Calculated properties

When Hf5Zr3N8 in P2/m (-2.25% biaxial strain in (001), no Poisson relaxation) is calculated with GGA-PBEsol, the density of states within about 0.4 eV of the Fermi level is 0.269 states/eV per atom, the energy relative to the unstrained cell is 25.54 meV/atom and the mean in-plane stress, positive in tension is -16.33 GPa.

When La2MnO4 in Fmmm is calculated with GGA-PBEsol (remark: doubtful: it relaxed to a cell whose proportions differ from the given one's by over 8%), the density of states within about 0.4 eV of the Fermi level is 0.293 states/eV per atom, the spin polarisation near the Fermi level is -55.55 % and the largest spin moment on one atom is 3.182 μB.

We ran HSE on pentaniobium trisilicide (Nb5Si3) in I4/mcm and found that its density of states within about 0.4 eV of the Fermi level is 0.332 states/eV per atom.

When HfZrSbAs in P-3m1 is calculated with GGA-PBEsol, the density of states within about 0.4 eV of the Fermi level is 0.282 states/eV per atom, the highest zone-centre vibration of the computed cell is 267.9 cm⁻¹ and the energy relative to the P-6m2 order is 1.261 meV/atom.

When TaSn3SSe7 in P3m1 (biaxial ε∥ = -1%, (0001) plane) is calculated with BEEF-vdW, the density of states within about 0.4 eV of the Fermi level is 0.237 states/eV per atom, the energy relative to the unstrained cell is 1.991 meV/atom and the mean in-plane stress, positive in tension is -1.186 GPa.

When Ir3Cd7 in Im-3m (-1.5% biaxial strain in (111), no Poisson relaxation) is calculated with r²SCAN, the density of states within about 0.4 eV of the Fermi level is 0.469 states/eV per atom, the energy relative to the unstrained cell is 6.670 meV/atom and the mean in-plane stress, positive in tension is -3.019 GPa.

We ran vdW-DF3-opt1 on Ti7W6O30 in P3 and found that its density of states within about 0.4 eV of the Fermi level is 0.285 states/eV per atom.

When FeMoSe4Cl in P4/nmm is calculated with rev-vdW-DF2+U, the density of states within about 0.4 eV of the Fermi level is 0.454 states/eV per atom, the spin polarisation near the Fermi level is -30.42 % and the largest spin moment on one atom is 3.748 μB.

When Ni8As2P in C2/m (biaxial ε∥ = +0.8%, (001) plane) is calculated with HSE, the density of states within about 0.4 eV of the Fermi level is 0.312 states/eV per atom.

When Sb4S3 in R-3m (biaxial ε∥ = -0.5%, (0001) plane) is calculated with LDA, the density of states within about 0.4 eV of the Fermi level is 0.113 states/eV per atom.

When ZrAuIn in P-42m is calculated with GGA-PBEsol, the density of states within about 0.4 eV of the Fermi level is 0.605 states/eV per atom and the energy relative to the F-43m order is 250.2 meV/atom.

When Au8Zn2Al in C2/m is calculated with r²SCAN, the density of states within about 0.4 eV of the Fermi level is 0.260 states/eV per atom.